Calculated properties

Calculations on interstitial F at the coincidence interface of B20 CoSi(001) with Ru(0001) (one solute atom per 0.96 nm², matched at 5:15 surface cells, rotated by 11.6°, Ru strained by 2.5% and -1.4%) with r²SCAN (remark: this method missed its lab check; an idealized interface, with no sites tried inside the Ru; r2SCAN probably overstates its magnetism; may not be fully relaxed; the host has moments that may be an artifact; the interface was relaxed in a higher electronic state; the conductor would break within itself first) yield a Δ(2γ_int) per solute atom in the Rice-Wang model, solute on the Ru fracture surface (negative = embrittling) of -2.96 eV and a ΔW_sep per unit area, solute staying with the Ru slab on separation of -0.49 J/m^2. With r²SCAN, we obtain for interstitial H in TiTaN2 [I41/amd] (most stable site, H next to 2 Ta and 2 Ti and 4 N) (remark: the real crystal is probably full of vacancies, unlike this ideal one) a H Bader charge of -0.45 e and a H Bader volume of 2.9 Å^3. With dielectric-dependent r2SCAN hybrid on r2SCAN geometries, we obtain for Si on P's site at the perfect screw dislocation in InP [F-43m] (Burgers vector 1/2⟨110⟩, line along ⟨110⟩, core structure: glide set, reconstructed with a double period, one defect per 16.7 Å of line) (remark: the same calculation in r2SCAN missed its lab check in Si; the core shifts or is rebuilt, so it depends on the defects' spacing) a dislocation binding energy with the Fermi level at the middle of the band gap, positive if attractive, defect charge -1 in the bulk and +1 at the dislocation core of 0.82 eV. Calculations on solid Ga(C8H14NO)(NMe2)2 (C8H14NO has SMILES CC([O-])=CC(C)=NC(C)C) (molecular crystal in the P21/c structure, primitive cell of 4 formula units) with r2SCAN-D4//rev-vdW-DF2 (remark: the same calculation in rev-vdW-DF2 missed its lab check on differences between like compounds; melting and decomposition are ignored; this method overstates metal-organics' vapor pressures, on average over tenfold) yield a log10 of the 25 °C saturation vapor pressure in Pa of -0.3, a log10 of the 50 °C saturation vapor pressure in Pa of 1.1, a log10 of the 100 °C saturation vapor pressure in Pa of 3.5, a log10 of the 150 °C saturation vapor pressure in Pa of 5.3 and a subl. temp. (VP = 1 mmHg) of 342 K. With HSE, we obtain for C_Si–Cl_i in c-Si (N↑ − N↓ equivalent to 0 μB at q = +1 and 1 μB at q = 0) an E(+1/0) - E_VBM of 0.94 eV and an E_CBM - E(+1/0) of 0.20 eV. With RPBE ΔSCF on r2SCAN+rVV10 geometries, we obtain for a C atom (bonded to 3 H and O; one of 3 alike) of intact adsorbed SiPh(OMe)3 on bare Mo(110) (coverage 0.65 per nm²) (remark: its lab check passed, but had no case like this) a C 1s core-level binding energy relative to EF (calibrated against one experimental peak) of 286.62 eV. With r2SCAN molecular dynamics, we obtain for one impact of a neutral 50 eV Ar atom on bare TiN(100) (incident along the normal, on a line that passes 1.08 Å from N at the top and 1.12 Å from Ti 0.2 Å below the top, slab at 0 K, depths below the host's highest atom, negative above it) (remark: one trajectory, not a mean) a projectile nearest-neighbour distance after 31.8 fs of 1.82 Å, a projectile nearest-neighbour distance after 97.5 fs of 2.34 Å, a projectile nearest-neighbour distance after 138 fs of 2.98 Å, a projectile nearest-neighbour distance after 160.3 fs of 3.45 Å and a projectile nearest-neighbour distance after 194.3 fs of 4.58 Å. With HSE, we obtain for N on O's site next to Zr on Hf's site in monoclinic HfO2 [P21/c] (charge 0, spin 1/2, on the O site with 3 Hf at a mean 2.08 Å, about C1 symmetry, nucleus: Zr with 6 O at 2.04 to 2.25 Å and 1 N at 2.19 Å, part of the defect, 2.19 Å from the atom with the most spin) (remark: this charge is never the stable one; the isotropic part is numerically unsure by about 3 MHz; the isotropic part lacks core polarization) a ⁹¹Zr isotropic hyperfine coupling constant of 10.0 MHz. Calculations on the band of the Si-O stretch of OH bonded to Si (mixed with the motion of the slab's own bonds; one mode per cell) at the reacting site before the step O-H* + SiMe3(NMe2) → O-SiMe3* + HNMe2 on α-cristobalite SiO2(101) with 2.4 OSiMe3 and 2.4 OH per nm² (1.6 nm² cell) with rev-vdW-DF2 (remark: one of several forms of this termination) yield an average length of the stretching bonds of 1.636 Å. Calculations on one H sitting in an O vacancy of amorphous In-W oxide having In:W = 5:1 (EF at the CBM, chemical potentials referenced to ½O2 and ½H2) with HSE06 (relaxed in HSE06) (remark: a learned potential made the glass; not checked against measurements; single trapped electrons weren't searched, and may be lower in hybrids) yield a formation energy spread (1σ) over sites at charge +1 of 0.37 eV. With HSE06//r2SCAN+rVV10, we obtain for the removal of one surface atom as TiCl4(g) on bare tetragonal SrTiO3(001), TiO2-ended, after 7.4 O per nm² were each replaced by 2 Cl (1.21 nm² surface cell) (remark: not checked against measurements; a rebuilt layer, which a real surface needn't reach; an upper bound) a lowest-energy removal cost among the sites examined, any ligands taken off the surface of 0.98 eV. Calculations on an O vacancy near the interface of amorphous La2O3 on amorphous HfO2 (0.5 Å into the amorphous La2O3 from interface 1, at a site bonded to 1 Hf + 3 La) with HSE (remark: one site in one model) yield a spin-only total magnetic moment of the supercell, charge state -2 of 0.00 μB and a d(La–La), shortest across the vacancy in the -2 charge state of 3.32 Å. With HSE, we obtain for Pd_Hf in CdI2-type HfS2 (each chemical potential set to the energy per atom of the pure element) (remark: a lower state may be missing; a hybrid suits this metal reservoir poorly; not checked against measurements) an E_form at the VBM (q = -1) of 6.42 eV and an E_form at the VBM (q = -2) of 7.96 eV. Calculations on gaseous c-C5H10 (name: cyclopentane) with G0W0@ωB97X-D3(BJ)//ωB97X-D3(BJ) yield an EB of occupied level 7 (numbered from the HOMO, degenerate levels grouped) of 18.9 eV. With GGA-PBEsol, we obtain for Sc on Au's site at the 1/2⟨110⟩ edge dislocation in Au [Fm-3m] (Burgers vector 1/2⟨110⟩, line along ⟨112⟩, glide plane (111), one defect per 10.0 Å of line) a shortest bond length of Sc at the dislocation core of 2.80 Å, a Loewdin partial charge of the scandium atom at the dislocation core of 0.22 e, a distance of the lowest-energy site from the dislocation core centre of 1.5 Å and an excess Voronoi volume of the lowest-energy site, evaluated in the undecorated dislocation core of 4.0 %. Calculations on Sb_n (n = 6) on O-precovered Ru(0001) (¼ ML O in hcp hollows, 2×2 periodicity) (most stable of the structures adsorbed flat) with r2SCAN+rVV10 (remark: the slab's magnetism may be an artefact; the flat form isn't level) yield a shortest Sb-Sb internuclear distance in the cluster of 2.91 Å, a shortest interatomic distance to O in the surface of 2.12 Å, a qB(cluster) of 1.52 e, a Hirshfeld net spin population N↑ − N↓ of the cluster of 0.0 μB and a metal–support adhesion energy of the whole cluster, with the free cluster held in its adsorbed shape (positive if bound) of 13.57 eV. Calculations on a Zn atom (bonded to 4 O; to 5 O without the defect; 3.70 Å from the defect) at an O vacancy (charge 0; the missing O was bonded to 4 In; nearest metals In at 1.4 Å, In at 2.0 Å, In at 2.4 Å, In at 2.8 Å and Zn at 3.7 Å) in amorphous ternary oxide containing indium and zinc in a mole ratio of 2 to 1 with HSE06 on r2SCAN geometries (remark: such values missed their lab check; a learned potential made the glass) yield a C_Q(⁶⁷Zn) of 32.2 MHz. Calculations on the recoil ejection of Cu from the surface of bare Cu(110) surface (PKA: outermost Cu, 7 Cu-Cu bonds to the surface, recoil energy 10.89 eV at polar angle 50° from the outward normal, random unblocked azimuth, 0.72 nm² cell, 0 K, single MD trajectory) with r2SCAN molecular dynamics (remark: may be off, as the trajectory didn't conserve energy well) yield a force pulling the Cu atom back toward the surface at 13.96 fs of 0.51 eV/Å, a force pulling the Cu atom back toward the surface at 28.53 fs of 1.20 eV/Å, a force pulling the Cu atom back toward the surface at 43.4 fs of 1.37 eV/Å, a force pulling the Cu atom back toward the surface at 60.38 fs of 1.26 eV/Å, a force pulling the Cu atom back toward the surface at 79.55 fs of 1.65 eV/Å and a force pulling the Cu atom back toward the surface at 103.18 fs of 1.36 eV/Å. With PBEsol ΔSCF on r2SCAN+rVV10 geometries, we obtain for a C atom (bonded to 3 H and N; one of 8 alike) of intact adsorbed Hf(NMe2)4 on am-InGaZnO4 with a surface OH concentration of 6.9 per nm² (adsorption density 0.86 nm⁻²) (remark: not checked against measurements; one small patch, and a learned potential made the glass; the surface is metastable, as it has a lower form) a C 1s binding-energy shift relative to gas-phase Hf(NMe2)4 (C bonded to 3 H and N), averaged over 8 atoms of this kind of -0.52 eV. Calculations on antimony diffusing interstitially in rock-salt MgO (path: the lowest for long-range travel, charge -1) with GGA-PBEsol (remark: not checked against measurements) yield a minimum eigenvalue of ΔPij = Pij(saddle) − ⟨Pij(ground state)⟩, averaged over orientations, P being the elastic dipole tensor (positive for expansion) of -1.4 eV, a ΔP2 (ΔP1 ≤ ΔP2 ≤ ΔP3), principal values of the saddle-point elastic dipole minus the orientation-averaged ground-state dipole, positive = expansive of 1.5 eV and a largest eigenvalue of ΔPij = Pij(saddle) − ⟨Pij(ground state)⟩ averaged over orientations (positive for lattice expansion) of 12.4 eV. With r²SCAN, we obtain for Hf segregant at the Ta-terminated Mo(110)/WC-type TaN(0001) coincidence interface (solute replacing the most compressed Mo atom, one per 1.05 nm², 15:14 surface-cell coincidence, 0.4° rotation, strain on TaN 1.4% and -0.7%) (remark: not checked against measurements; an idealized interface, with no sites tried inside the TaN) an impurity segregation energy with respect to the substitutional position in bulk Mo (negative = attractive) of 0.09 eV. Calculations on an O atom (bonded to 2 In, 1 Ga and 1 Zn; 3.56 Å from the defect) at an O vacancy with one H 2.8 Å away (charge -1; as H on metal; the missing O was bonded to 3 In; the metals nearest to the vacant site are In at 1.6 Å, In at 1.8 Å, In at 2.3 Å, In at 3.2 Å and Ga at 3.6 Å) in amorphous In-Ga-Zn oxide (In:Ga:Zn = 3:1:1) with HSE06 on r2SCAN geometries (remark: such values missed their lab check; a learned potential made the glass; it may ionize in a larger cell; metals trap two of the electrons, and in HSE06 such forms are almost never as stable as charge +1; the sign means little, as η is near 1) yield a ¹⁷O QCC (C_Q) of 2.95 MHz. Calculations on the reaction Ta(NH3)Cp(CO)4* → TaCp(CO)4* + NH3* on N-terminated ε-TaN(10-11) with RPBE//rev-vdW-DF2 yield an activation energy (Ea) relative to the adsorbed reactant state of 0.60 eV. Calculations on an O atom (neighbours Ga at 1.86 Å (which has 4 O), Ga at 1.88 Å (4 O), Ga at 1.96 Å (3 O); 2.9 Å from the defect) at an O vacancy (charge 0; the missing O was bonded to 3 Ga; nearest metals Ga at 1.4 Å, Ga at 1.5 Å, Ga at 2.3 Å, Ga at 2.7 Å and Ga at 3.4 Å) in amorphous ternary oxide containing indium and gallium in a mole ratio of 1 to 5 (broadening width 1 eV, energies corrected to reproduce the experimental peak in ZnO) with LAK with a full core hole on r2SCAN geometries (remark: not checked against measurements; a learned potential made the glass; includes a lasting rearrangement of the glass) yield an O K-edge absorption cross section at the 1st of 3 peaks of 1.38 Mb, an O K-edge XANES peak height (absolute cross section, 2nd of 3 peaks) of 0.39 Mb and a photoabsorption cross-section σ at the 3rd of 3 O K-edge peaks of 0.38 Mb. With PBEsol on HSE06 geometries, we obtain for Pd_Si in 4H-CSi [P6_3mc] (4H polytype, charge +1, spin 1/2, on the hexagonal site of Si, about C3v symmetry, nucleus: Si with 4 C at 1.87 to 1.88 Å, 5.01 Å from the atom with the most spin, mean of 3 alike) a spin density integrated over the atom's Voronoi cell of 0.017 electrons. With CCSD(T)//ωB97X-D3(BJ), we obtain for the metathesis reaction MoOF4 + TiCl4 → MoOClF3 + TiCl3F in the gas phase (remark: not checked against measurements; part of the path wasn't followed, so the barrier may be higher; its basis overbinds saddles with such heavy atoms, so the barrier is probably too low) a singlet TS enthalpy at 298 K with respect to the isolated reactants of 18.9 kJ mol⁻¹. With ωB97M-V/SMD//B3LYP-D4 with no outer waters and a literature proton hydration energy, we obtain for the aqueous equilibrium [MoO(OH)3(H2O)] + NO3⁻ + H⁺ ⇌ [MoO(NO3)(OH)2(H2O)2] (ligand, in any protonation state: nitrate) (remark: not checked against measurements, and ωB97M-V/SMD's mean absolute error on binding constants is 9.3 log units) a log K value for the reaction at 25 °C of -1.8 and a standard reaction Gibbs energy at 25 °C of 10.5 kJ mol⁻¹. Calculations on a surface Ga atom (bonded to 3 O, and to O of the adsorbate; 0.1 Å above the adsorbate-free surface's top heavy atom) beside intact adsorbed hexafluoroacetylacetone (enol) on adsorbate-free β-Ga2O3(010) (adsorption density 0.73 nm⁻²) with HSE06 ΔSCF on r2SCAN+rVV10 geometries (remark: its lab check passed, but had no case like this; the surface is metastable, as it has a lower form; its calibration, in a metal, may not carry over; at best metastable, as a reacted form is lower; a bond of the surface opens) yield a Ga 2p3/2 binding energy (referenced to the vacuum level of the adsorbate-free surface, calibrated to one measured line) of 1123.68 eV. Calculations on an In atom (bonded to 5 O at 2.08 to 2.18 Å) in amorphous ternary oxide containing indium and gallium in a mole ratio of 2 to 1 (undefected host, quenched structure no. 3) with HSE06 on r2SCAN geometries (remark: such values missed their lab check, which had only other elements; a learned potential made the glass) yield an indium-115 quadrupolar coupling C_Q of 237 MHz. With rev-vdW-DF2, we obtain for the band of the wag of NH2 bonded to two Si (one mode per cell) at the reacting site before the step N-MoF5* + N2H4 → N-MoF4(NHNH2)* + HF (earlier: MoF6 binds at N-H and loses F as HF; one surface proton had also moved) on (0001)-oriented β-Si3N4 with 6.0 NH2 and 6.0 NH surface species per nm² (cell area 1.5 nm²) (remark: not checked against measurements) an out-of-plane IR intensity per cell of 14 km/mol. Calculations on the reaction Sn(SCH3)4* → Sn vacancy + Sn(SCH3)4(g) at a top Sn atom (originally bonded to 6 F) on SnF4(001) slab (1.65 nm² surface cell) with ωB97M-V//r2SCAN+rVV10 (remark: not checked against measurements; a state may be metastable) yield a desorption energy of the etching product of 3.54 eV. Calculations on a regular Si–Si bond with a single additional F atom, near the SiO2/unstrained Si0.25Ge0.75(001) interface (0.7 Å deep in Si0.25Ge0.75, measured from interface 2) with HSE (remark: one site in one model; the passivant doesn't stay bonded at the defect; the defect moves or rebonds away from this site; not checked against measurements) yield a binding energy (positive if bound) relative to interstitial F 8.6 Å into the Si0.25Ge0.75, Fermi level at mid-gap of Si0.25Ge0.75 of 1.36 eV and a dissociation energy to interstitial F 8.6 Å inside the Si0.25Ge0.75, Fermi level at the bottom of the Si0.25Ge0.75 conduction band of 1.36 eV.